With HSE12s, we obtain for Ga₇LaZn₅ (C2) (remark: doubtful) a density of states within about 0.4 eV of the Fermi energy of 0.307 states/eV per atom.
Calculations on a neutral iridium-site vacancy (VIr) in Ga₅IrZr (P4/mmm) (supercell size: 28 atoms) with optB88-vdW yield a density of states within about 0.4 eV of the Fermi energy of 0.370 states/eV per atom.
Calculations on magnesium at the sodium position (MgNa) in Cu₃KNa₂P₂ (R3̄m) (1/8 substitution) with HSE06 (remark: doubtful: it includes the strain energy of another functional's geometry) yield a ΔE_sub of 1.08 eV.
Calculations on niobium at the titanium position (NbTi) in GeTaTi (P31m) (1/9 substitution) with AM05 (remark: doubtful: it includes the strain energy of another functional's geometry) yield a ΔE_sub of 0.83 eV.
With SCAN, we obtain for Sb substituting for P (site 2 of 2) in GaBP2 (Pmc21) (1 in 16) a theoretical largest eigenvalue gap in the neighborhood of the Fermi level of 0.361 eV and a theoretical gap between the highest occupied and lowest unoccupied levels of 0.361 eV.
With PBEsol, we obtain for Hf2Ni2GaSb (I-42d) a cell volume per atom of 17.3 Å^3/atom.
With r2SCAN, we obtain for a neutral boron antisite on the gallium site (BGa) (site 1 of 3) in As₂BGa (P3m1) (supercell size: 48 atoms) a theoretical largest eigenvalue gap in the neighborhood of the Fermi level of 0.471 eV and a theoretical gap between the highest occupied and lowest unoccupied levels of 0.471 eV.
With r2SCAN, we obtain for calcium at the strontium position (CaSr) in Mg₁₁PtSr (C2/m) (1/4 substitution) a density of states within about 0.4 eV of the Fermi energy of 0.462 states/eV per atom.
Calculations on InO₃Rh perovskite (001) (7.9 Å slab) with HSE03 yield a theoretical E_gap of 1.68 eV.
With r2SCAN, we obtain for a neutral iridium-site vacancy (VIr) in FeIrTi₂ (Fm3̄m) (32-atom supercell, referenced to the pure elements) (remark: doubtful) a formation enthalpy of 3.48 eV.
Calculations on indium at the silver position (InAg) in Ag₃Al₂Sr (P6/mmm) (1/18 substitution) with vdW-DF2 yield a density of states within about 0.4 eV of the Fermi energy of 0.483 states/eV per atom.
Calculations on potassium at the strontium position (KSr) (8-fold site) in O₆Sc₂Sr₃ (I4/mmm) (1/9 substitution) with r2SCAN yield an a of 4.065 Å, a lattice parameter c of 20.38 Å, an avg. dopant–NN distance (8 neighbors) of 2.752 Å and a relative change in mean atomic volume of 1.208 %.